Computed values

amorphous InGaZnO4 (cooled at 270 K/ps), O atom (neighbours Zn at 1.88 Å (which has 4 O), In at 2.15 Å (5 O), In at 2.21 Å (6 O), In at 2.49 Å (6 O)), defect-free, quenched sample 4 by LAK ΔSCF on r2SCAN geometries (remark: not checked against measurements; a learned potential made the glass) → O 1s XPS binding energy shift vs. the mean over O atoms in the defect-free film -0.39 eV
a-In-Zn-O (cation ratio In:Zn = 5:1), O atom (of a hydroxyl; neighbours Zn at 2.03 Å (which has 5 O), In at 2.15 Å (5 O), In at 2.30 Å (6 O); H at 0.966 Å; 0.97 Å from the defect) at an O vacancy holding two H (charge +2; as one H on metal and a hydroxyl; the missing O was bonded to 4 In and 1 Zn; nearest metals Zn at 2.0 Å, In at 2.3 Å, In at 2.6 Å, In at 2.7 Å and In at 2.8 Å) by HSE06 ΔSCF on r2SCAN geometries (remark: a learned potential made the glass; without the cell's charged background, about 0.2 eV higher per unit of positive charge) → O 1s XPS binding energy shift vs. the mean over O atoms in the defect-free film 1.82 eV